{"formula": "tetragonal CuPdRhNb", "sg": "I-4m2", "xc": "r2SCAN", "plasma frequency [eV]": 4.84, "rms Fermi velocity [×10⁵ m/s]": 5.39, "resistivity times mean free path [×10⁻¹⁶ Ω m²]": 11.6, "lowest plasma frequency [eV]": 4.41, "highest plasma frequency [eV]": 5.61, "resistivity times mean free path along best axis [×10⁻¹⁶ Ω m²]": 8.68}